With SOGGA11, we obtain for monoclinic Ni<sub>4</sub>HgSb in C2/m a ΔH<sub>f</sub> of -0.03 eV per atom.

With PET-MAD-S 1.6 (machine-learned potential), we obtain for triclinic Zn<sub>3</sub>CdIn<sub>2</sub>P<sub>2</sub>N<sub>8</sub> in P1 a ΔH<sub>f</sub> of -0.41 eV per atom.

With HSE06 hybrid DFT, we obtain for HgMg5S4Te2 in R3 a ΔH<sub>f</sub> of -1.14 eV per atom.

With GGA-PBEsol, we obtain for orthorhombic W<sub>2</sub>IrRu in Cmmm a ΔH<sub>f</sub> of -0.13 eV per atom.

Calculations on tetragonal NbCdGa<sub>2</sub> in P4/mmm with optB88-vdW yield a ΔH<sub>f</sub> of -0.01 eV per atom.

With GGA-PBEsol, we obtain for IrCu2Al3 in Cmmm a ΔH<sub>f</sub> of -0.47 eV per atom.

Calculations on trigonal Ta<sub>2</sub>VSi<sub>2</sub>C<sub>5</sub> in P3m1 with GGA-PBEsol yield a ΔH<sub>f</sub> of 0.02 eV per atom.

Calculations on triclinic Hg<sub>2</sub>SnGeAsP<sub>3</sub> in P1 with r2SCAN meta-GGA yield a ΔH<sub>f</sub> of -0.01 eV per atom.

Calculations on tetragonal TaOsRh<sub>2</sub> in P4/mmm with DFT-LDA (remark: doubtful: it includes the strain energy of another functional's geometry) yield a ΔH<sub>f</sub> of -0.42 eV per atom.

With GGA-PBEsol, we obtain for monoclinic TaSbO in P2<sub>1</sub>/c a ΔH<sub>f</sub> of -1.03 eV per atom.

Calculations on BaInAl in I4/mmm with r2SCAN meta-GGA yield a ΔH<sub>f</sub> of -0.32 eV per atom.

With rMS-RPBEl, we obtain for hexagonal CoAl<sub>2</sub>Si in P6<sub>3</sub>/mmc a ΔH<sub>f</sub> of -0.26 eV per atom.

With r2SCAN meta-GGA, we obtain for tetragonal RbYF<sub>4</sub> in P4/mmm a ΔH<sub>f</sub> of -4.00 eV per atom.

With GGA-PBEsol, we obtain for cubic Lu<sub>2</sub>CuAu in Fm-3m a ΔH<sub>f</sub> of -0.56 eV per atom.

With WC, we obtain for CaYPtGa in Amm2 a ΔH<sub>f</sub> of -0.81 eV per atom.

Calculations on hexagonal Hf<sub>2</sub>Nb<sub>2</sub>Al<sub>3</sub> in P6/mmm with BLYP yield a ΔH<sub>f</sub> of -0.20 eV per atom.

Calculations on monoclinic Sn<sub>7</sub>Ge<sub>6</sub>Pb<sub>3</sub> in Pm with HSE06 hybrid DFT yield a ΔH<sub>f</sub> of 0.11 eV per atom.

Calculations on orthorhombic SbSF in Pnma with r2SCAN+D3(BJ)-ATM+SOC yield a ΔH<sub>f</sub> of -1.24 eV per atom.

Calculations on orthorhombic SiO<sub>2</sub> in C222<sub>1</sub> with HSE06 hybrid DFT (remark: doubtful: it includes the strain energy of another functional's geometry) yield a ΔH<sub>f</sub> of -2.93 eV per atom. When SiO2 (amorphous) is measured, the formation enthalpy is -3.1213 eV/atom (298.15 K).

With r2SCAN meta-GGA, we obtain for BaLaAgS3 in Cmcm a ΔH<sub>f</sub> of -1.96 eV per atom.

With WC, we obtain for cubic TaHf<sub>3</sub>C<sub>4</sub> in Pm-3m a ΔH<sub>f</sub> of -0.95 eV per atom.

Calculations on tetragonal MoNi<sub>2</sub>Al<sub>3</sub> in P4/mmm with r2SCAN+rVV10 (remark: doubtful: it includes the strain energy of another functional's geometry) yield a ΔH<sub>f</sub> of -0.49 eV per atom.

With optB86b-vdW, we obtain for tetragonal HfZrLiAg in P4mm a ΔH<sub>f</sub> of -0.03 eV per atom.

With RPA@r2SCAN, we obtain for cubic LiNbOsSi in F-43m a ΔH<sub>f</sub> of -0.46 eV per atom.